| crystal | space group | case | method | remark | result |
|---|---|---|---|---|---|
| Zr2NbIn | - | (110)-oriented slab, about 12 Å thick, with Sn for the outermost In | PBEsol | - | workfunction 4.34 eV |
| trigonal HfTi2SiC4(11-20) slab | P3m1 | 8.4 Å film | HISS | doubtful: it includes the strain energy of another functional's geometry | surface energy γ 1.95 J/m^2 |
| hexagonal Ru2B3 | P6_3/mmc | gold replacing ruthenium (Au_Ru), 1 in 16 | r²SCAN+SOC | - | average DOS within approximately ±0.4 eV of the Fermi level 0.223 states/eV per atom |
| cubic ZrAuIn(110) slab | F-43m | 15.9 Å film | PET-MAD-S 1.6 (machine-learned potential) | - | surface energy γ 1.60 J/m^2 |
| Y3Sc5N8 | Cm | neutral Sc vacancy (site 1 of 5), 32-atom cell, from the pure elements | r2SCAN | - | ΔE_f 10.14 eV |
| orthorhombic ordered Sc0.5In0.5N | Pmmm | neutral vacancy on the nitrogen sublattice (V_N) (next to 2 In and 4 Sc), 24-atom cell | LDA | - | calculated max. energy gap near E_F 0.653 eV; calculated HOMO-LUMO energy gap ΔE_HL 0.000 eV |
| tetragonal MgNi2Si2 | I4/mmm | - | r2SCAN | - | calculated bandgap energy 0.00 eV |
| monoclinic CoPdPt2Cu10 | Pm | - | PBEsol | - | mean interatomic distance between cobalt and its 12 nearest neighbouring atoms 2.582 Å; mean interatomic distance between palladium and its 12 nearest neighbouring atoms 2.596 Å |
| titanite-type CaGe2O5 | C2/c | Mg substituting for Ge (4-fold site), 25% Mg | PBEsol | - | calculated max. energy gap near E_F 2.303 eV; calculated HOMO-LUMO energy gap ΔE_HL 0.000 eV |
| Rh3Al4 | R-3m | (10-11) surface, 10.7 Å film | r2SCAN | - | workfunction 4.17 eV |
| tetragonal Co4PdSe8 | I-4m2 | neutral selenium on the cobalt site (Se_Co), 26-atom cell, from the pure elements | HSE06 | doubtful: it includes the strain energy of another functional's geometry | ΔE_f 1.94 eV |
| orthorhombic AuSn4Sb5 | Fmmm | - | HSE03 | - | average DOS within approximately ±0.4 eV of the Fermi level 0.478 states/eV per atom |
| rock-salt gallium(II) telluride | - | tin replacing gallium (Sn_Ga), 1 in 27 | r2SCAN | - | a 5.887 Å; average distance from the impurity site to the 6 nearest atoms 3.039 Å; ΔV/V (per-atom volumes) 1.000 % |
| trigonal Nb2V2CN3 | P3m1 | - | PBEsol | - | elastic stiffness c33 677.9 GPa; elastic stiffness c44 154.0 GPa; ν (Hill average) 0.264; polycrystalline P-wave velocity 8.799 km/s; v_t (polycrystal) 4.984 km/s; Debye temperature (elastic) 778.1 K |
| monoclinic V3Co7(100) slab | C2/m | 18.6 Å film | LDA | doubtful: the cells may be in different spin or electronic states, so their differences needn't come from the stated change | average DOS within approximately ±0.2 eV of the Fermi level 1.044 states/eV per atom |
| La4Sb3Bi | I4/mmm | Si substituting for Sb (site 2 of 2), 1 in 12 | HSE06 | - | average DOS within approximately ±0.4 eV of the Fermi level 0.244 states/eV per atom |
| CaY2Pd | P4/mmm | (110) surface, 7.5 Å film | MACE-MPA-0 (machine-learned potential) | - | surface energy γ 0.60 J/m^2 |
| monoclinic PbCO2Cl | C2/m | boron replacing carbon (B_C), 1 in 8 | optB86b-vdW | doubtful: it includes the strain energy of another functional's geometry | substitutional energy -0.69 eV |
| trigonal BiB2O4F | P3_2 | germanium replacing boron (Ge_B) (next to 1 F and 3 O), 1 in 6 | AM05 | doubtful: it includes the strain energy of another functional's geometry | substitutional energy 4.74 eV |
| tetragonal IrAgCu6 | P4/mmm | neutral vacancy on the copper sublattice (V_Cu) (next to 4 Ag and 8 Cu), 32-atom cell, from the pure elements | SevenNet-0 (machine-learned potential) | - | ΔE_f 0.43 eV |
| Ti6Al2O | P-3m1 | - | SevenNet-0 (machine-learned potential) | without LO-TO splitting | highest phonon wavenumber at q = 0 (without LO–TO splitting) 409 cm⁻¹ |
| AgCu9 | P4/mmm | (110) surface, 5.5 Å film | PET-OMAD-S (machine-learned potential) | - | surface energy γ 1.72 J/m^2 |
| MgCu2In | P63/mmc | Ni substituting for Cu, 1 in 12 | PBEsol | - | substitutional energy -0.13 eV |
| trigonal Sn5Ge5Si2 | P3m1 | arsenic replacing germanium (As_Ge) (site 1 of 5), 1 in 15 | r²SCAN+D3(BJ)-ATM | doubtful: it includes the strain energy of another functional's geometry | substitutional energy 0.23 eV |